First-principles data

[DFT-PBEsol] CoRh₄Zr₅ (P4/mmm): volume = 16.9 Å³/atom
[DFT-r2SCAN] C₄Si₄SnV (Cm), using the PbSi₄C₄Sn cell parameters: magnetic moment = 0.10 μB/atom
[DFT-HSE06] Cu₃Rh₂ (R3̄m) (remark: without LO-TO splitting): highest zone-center phonon = 239 cm-1
[DFT-PBEsol] Au3Bi3Te5Se (Cm): Poisson's ratio (Hill average) = 0.407, longitudinal speed of sound in a polycrystal = 2.166 km/s, transverse speed of sound in a polycrystal = 0.857 km/s, elastic Debye temperature = 93.55 K
[PET-OMat-S (machine-learned potential)] CuHfNb₂ (P4/mmm): lowest optical phonon at the zone centre (negative if imaginary) = 74.36 cm⁻¹
[SevenNet-l3i5 (machine-learned potential)] AuLaO₈SSe (P3m1) (remark: without LO-TO splitting): highest zone-center phonon = 1043 cm-1
[DFT-HSE06] MgO₈Pd₄ (R3̄m), [112̄0]–[11̄00] shear strain: +1.2% (remark: doubtful): calculated smallest direct gap = 1.338 eV
[optB88-vdW] FeLa₃O₆ (Cmc2₁), FM spin arrangement: largest spin moment on one atom = 3.825 μB
[DFT-r2SCAN] Ni₂O₈PSb (Imm2): formation energy = -1.42 eV/atom
[MS1] AlGa4NSb4 (R3m): density of states within about 0.2 eV of the Fermi level = 0.107 states/eV per atom
[DFT (LDA)] ordered Mg₀.₅Cd₀.₅S₀.₅Te₀.₅ (R3m): hole mass (harmonic mean over directions) = 0.275 m_e
[DFT-r2SCAN] C₄Hf₄Nb (I4/m), under biaxial strain of -3% in the (001) plane: strain normal to the (001) plane = 2.135 %